Simulation summary

hexagonal CuLaSi (P63/mmc, hexagonal) by r²SCAN -> density 5.93 g/cm³, energy above competing phases -41 meV/atom, cohesive energy 4.83 eV/atom, states at Fermi level 0.29 per eV per atom
tetragonal AlAgRe (P4/nmm, tetragonal) by PBE -> density 11.32 g/cm³, energy above competing phases 47 meV/atom, cohesive energy 4.75 eV/atom, states at Fermi level 0.57 per eV per atom
trigonal Be7Os2LiSi2 (P3m1, trigonal) by PBEsol -> density 7.42 g/cm³, states at Fermi level 0.34 per eV per atom
trigonal HgAsO3 (P-31m, trigonal) by r²SCAN+rVV10 -> density 6.89 g/cm³, energy above competing phases -9 meV/atom, cohesive energy 3.53 eV/atom
orthorhombic zirconium(IV) bromide (Cmmm, orthorhombic) by r²SCAN+rVV10 -> density 4.34 g/cm³, energy above competing phases 61 meV/atom, cohesive energy 3.90 eV/atom; vs observed: ZrBr4 (Pa-3): cohesive energy 3.75 eV per atom (heats of formation); ZrBr4 (phase not stated): density 3.98 g/cm³ (cubic)
cubic thallous fluoride (Fm-3m, cubic) by r²SCAN+rVV10 -> density 8.86 g/cm³, energy above competing phases 64 meV/atom, cohesive energy 3.44 eV/atom; vs observed: TlF (Pbcm): density 8.23 g/cm³ (277 K), cohesive energy 582 kJ/mol (heats of formation)
AgTmTe2 (P-421m) by r²SCAN+rVV10 -> density 7.76 g/cm³, energy above competing phases 2 meV/atom; vs observed: density 7.78 g/cm³ (tetragonal, AgGdTe2 type, X-ray)
NaMgSb (F-43m) by r²SCAN -> density 3.52 g/cm³, energy above competing phases 195 meV/atom, cohesive energy 2.24 eV/atom
tetragonal Cu2PdLi (P4/mmm, tetragonal) by r²SCAN -> density 8.07 g/cm³, energy above competing phases 10 meV/atom, cohesive energy 3.56 eV/atom, states at Fermi level 0.28 per eV per atom
B2 RhAl (Pm-3m) by r²SCAN -> density 8.14 g/cm³, energy above competing phases -182 meV/atom, states at Fermi level 0.22 per eV per atom; vs observed: density 8.1 g/cm³ (X-ray)
cubic Sn3Ni4Zr4Sb (P-43m, cubic) by r²SCAN -> density 7.84 g/cm³, energy above competing phases -9 meV/atom, cohesive energy 5.23 eV/atom, states at Fermi level 0.27 per eV per atom
Mg2ZnIn (P4/mmm) by PBEsol -> density 4.78 g/cm³, states at Fermi level 0.37 per eV per atom